| Crystal | Symmetry | Functional | Result |
|---|---|---|---|
| Ca2AgAu2 | Immm | r²SCAN | total DOS at the Fermi energy calculated with SOC 0.42 per eV per atom |
| CaPbCdBr6 | P-31c | r2SCAN+rVV10 | E above hull 33 meV per atom; cohesive energy 3.16 eV/atom; ρ_calc 4.80 g/cm^3; spin-orbit-corrected formation energy per atom -1.399 eV/atom |
| Ca3Mg2In | Cmmm | r²SCAN | formation energy -0.27 eV/atom |
| La4RuAu | C2/c | r²SCAN | elastic shear modulus 15.0 GPa; elastic modulus (E) 40.1 GPa; Poisson ratio (ν) 0.33; ρ_calc 7.90 g/cm^3; bulk modulus of elasticity 39.1 GPa; universal anisotropy 0.48 |